Simulation summary

Crystal & Symmetry & Functional & Unscreened plasma energy of free electrons [eV] & Least unscreened plasma energy over polarisations [eV] & Lowest plasmon [eV] & Plasmonic quality −ε1/ε2 at 633 nm & Sunlight absorbed by an opaque piece [%] & Daylight through a 10 nm film [%] \\
\hline
Ni$_2$PtAl & P4/mmm & r2SCAN & 4.32 & 4.05 & 18.91 & 0.27 & 36 & 16 \\